Computed values

## intermetallic ScZrTi in P-6m2
r2SCAN+rVV10 results
ΔH_f: 0.1 eV/atom

## thallium gallium aluminum telluride (Tl2GaAlTe4) in I-42m
r2SCAN+rVV10 results
ΔH_f: -0.5 eV/atom

## thorium tungsten telluride (ThW6Te8) in R-3
r2SCAN+rVV10 results
ΔH_f: -0.2 eV/atom

## O5 P1 V1 in P4/nmm
r²SCAN results
ΔH_f: -2.4 eV/atom
observed: O5 P1 V1 (phase not stated): formation enthalpy = -1658.5 kJ/mol (298 K)

## indium sulfide (In2S3) in P3_112
r²SCAN results
ΔH_f: -0.7 eV/atom
observed: In2S3 (I41/amd): formation enthalpy = -356 kJ/mol

## Ba2ZrTe2Se2 in I4/mmm
r2SCAN+rVV10 results
ΔH_f: -1.9 eV/atom

## intermetallic LiNbRhIn in F-43m
r²SCAN results
ΔH_f: -0.4 eV/atom

## potassium barium vanadium antimonide (KBa3VSb4) in P-43n
r²SCAN results
ΔH_f: -0.9 eV/atom